formula, symmetry, functional, lowest zone-centre optic mode frequency (negative when imaginary) [cm⁻¹]
TiTaNb3, C2/m, GGA-PBEsol, 76.28